Computed values

PET-OMat-S (machine-learned potential) run on SrZrAl8 (space group C2/m, no. 12) finished: Voigt–Reuss–Hill shear modulus = 28.37 GPa, aggregate Young's modulus Y (VRH) = 74.22 GPa, Voigt-Reuss-Hill Poisson ratio ν_VRH = 0.308, longitudinal wave velocity of the polycrystalline aggregate = 5.609 km s⁻¹, v_t (polycrystal) = 2.955 km s⁻¹, θ_D from elastic constants = 361.4 K
MACE-MPA-0 (machine-learned potential) run on Fe7CoPdNi5 (space group P4mm, no. 99) finished: Voigt–Reuss–Hill shear modulus = 72.27 GPa, aggregate Young's modulus Y (VRH) = 189.2 GPa, elastic modulus C11 = 282.1 GPa, elastic modulus C12 = 68.07 GPa, elastic modulus C13 = 135.4 GPa, elastic modulus C33 = 245.4 GPa
PET-OMat-S (machine-learned potential) run on SiGe (space group Cm) finished: Voigt–Reuss–Hill shear modulus = 52.75 GPa, aggregate Young's modulus Y (VRH) = 127.3 GPa
rigid-ion Morse (force field) run on GeTi2O6 (space group C222, no. 21) finished: Voigt–Reuss–Hill shear modulus = 18.60 GPa, aggregate Young's modulus Y (VRH) = 52.47 GPa
PET-OMAD-S+D3(BJ) (machine-learned potential) run on InSc2Al3N6 (space group Amm2, no. 38) finished: Voigt–Reuss–Hill shear modulus = 155.4 GPa, aggregate Young's modulus Y (VRH) = 382.5 GPa, Voigt-Reuss-Hill Poisson ratio ν_VRH = 0.231, longitudinal wave velocity of the polycrystalline aggregate = 9.264 km s⁻¹, v_t (polycrystal) = 5.481 km s⁻¹, θ_D from elastic constants = 842.1 K
PET-OMat-S (machine-learned potential) run on Li5AlN2Te (space group P4/mmm, no. 123) finished: Voigt–Reuss–Hill shear modulus = 25.34 GPa, aggregate Young's modulus Y (VRH) = 62.60 GPa, elastic modulus C11 = 61.99 GPa, elastic modulus C12 = 15.74 GPa, elastic modulus C13 = 18.18 GPa, elastic modulus C33 = 155.8 GPa
PET-OMat-S (machine-learned potential) run on Pt3NiGeSi3 (space group Pm) finished: Voigt–Reuss–Hill shear modulus = 58.79 GPa, aggregate Young's modulus Y (VRH) = 157.0 GPa, Voigt-Reuss-Hill Poisson ratio ν_VRH = 0.335, longitudinal wave velocity of the polycrystalline aggregate = 4.617 km s⁻¹, v_t (polycrystal) = 2.298 km s⁻¹, θ_D from elastic constants = 311.8 K
PET-OMat-S (machine-learned potential) run on GaAl2Sb3 (space group I-4m2, no. 119) finished: Voigt–Reuss–Hill shear modulus = 28.66 GPa, aggregate Young's modulus Y (VRH) = 71.77 GPa, elastic modulus C11 = 91.34 GPa, elastic modulus C12 = 18.49 GPa, elastic modulus C13 = 34.99 GPa, elastic modulus C33 = 74.48 GPa